Calculated properties

A two-dimensional crystal of Sn$_{2}$TiS$_{6}$ (space group P$\bar{3}$1m, trigonal) (2-layer slab) was studied in DFT-LDA, where its cleavage energy equals 0.2 J/m². A two-dimensional crystal of SbSeO (space group C2, monoclinic) (number of layers: 1) was studied in MACE-MPA-0+D3(BJ) (machine-learned potential) (remark: doubtful), where its cleavage energy equals 0.6 J/m². Within MACE-MPA-0+D3(BJ) (machine-learned potential), a two-dimensional crystal of TiZrS$_{4}$ (space group P2/m, monoclinic) (2-layer slab) is found to have a cleavage energy of 0.4 J/m². A two-dimensional crystal of Sn$_{2}$HfS$_{6}$ (space group C2/m, monoclinic) (2-layer slab) was studied in r2SCAN+D3(BJ), where its cleavage energy equals 0.3 J/m². Within HSE06+D3, a two-dimensional crystal of PtOF$_{2}$ (space group Pca2$_{1}$, orthorhombic) (2-layer slab) is found to have a cleavage energy of 0.2 J/m². Within rev-vdW-DF2, a sheet of AgSeO3 (space group P-1) (1 layer) is found to have a cleavage energy of 0.3 J/m². A sheet of BiSb3S2Te4 (space group Pm) (1 layer) was studied in HSE06+D3, where its cleavage energy equals 0.2 J/m². A two-dimensional crystal of CuC$_{3}$NH$_{4}$I (space group P$\bar{1}$, triclinic) (2-layer slab) was studied in HSE06+D3, where its cleavage energy equals 0.2 J/m². A two-dimensional crystal of SnZrSe$_{4}$ (space group P2/c, monoclinic) (2-layer slab) was studied in HSE06+D3, where its cleavage energy equals 0.2 J/m². Within r2SCAN+D3(BJ), a two-dimensional crystal of V$_{3}$Te$_{2}$ (space group I4/mmm, tetragonal) (number of layers: 1) is found to have a cleavage energy of 0.6 J/m².